First-principles data

Formula; Symmetry; Theory; Remark; Highest Γ-point phonon frequency [cm^-1]
ordered Cd0.5Zn0.5Te; I-42d, no. 122; HSEsol; without LO-TO splitting; 183